Calculations on Zr3Ti3Hg2 (R32) (+2% biaxial strain in the (10-10) plane) with DFT-LDA yield a volume of 18.9 Å³ per atom.
Calculations on RhCuAl<sub>4</sub> (I422, No. 97) (uniaxial strain ∥ [110]: -2%) with MACE-MPA-0 (machine-learned potential) yield an energy relative to the unstrained cell of 3.287 meV/atom and a uniaxial stress, positive in tension of -3.411 GPa.